LaY₃O₆ (R3, #146), neutral Li interstitial (Liᵢ), periodic cell with 30 atoms | r²SCAN | calculated widest gap near the Fermi level 3.778 eV | calculated gap between filled and empty levels 0.897 eV